Simulation summary

When orthorhombic GeVTe4 (Cmc2_1) is calculated with r2SCAN+rVV10, the average QTAIM charge of Ge is 0.24 e, the average QTAIM charge of V is 1.16 e and the average QTAIM charge of Te is -0.35 e.